Simulation summary

According to r²SCAN, O on C's site next to P on Si's site in 3C-SiC (F-43m) (in its lowest form at each charge) (remark: the pair may not be bound; one charge would lose its carrier to a band; not checked against measurements) has a transition level above valence band (+3/+2) of -0.07 eV, a pressure coefficient of the transition level's height above the valence band (+3/+2) of 5 meV/GPa and a pressure coefficient of the transition level's depth below the conduction band (+3/+2) of -8 meV/GPa.

According to r²SCAN, N on O's site next to Ti on Hf's site in monoclinic HfO2 (P21/c) (in its lowest form at each charge) (remark: not checked against measurements) has a transition level above valence band (+3/+2) of 0.75 eV, a pressure coefficient of the transition level's height above the valence band (+3/+2) of -12 meV/GPa and a pressure coefficient of the transition level's depth below the conduction band (+3/+2) of 18 meV/GPa.

At the DD-r2SCAN level, Te on O's site in monoclinic ZrO2 (P21/c) (on the O site with 3 Zr neighbours at a mean 2.09 Å, net spin 0 μB at charge 0 and 1 μB at charge -1) shows a transition level above valence band (0/-1) of 5.34 eV and a transition level below conduction band (0/-1) of 0.67 eV.

At the HSE06 level, a zinc-on-boron substitution in BN (#216) (ground-state configuration in each charge state) (remark: not checked against measurements) shows a transition level above valence band (0/-1) of 0.84 eV, a pressure coefficient of the transition level's height above the valence band (0/-1) of 2 meV/GPa and a pressure coefficient of the transition level's depth below the conduction band (0/-1) of 1 meV/GPa.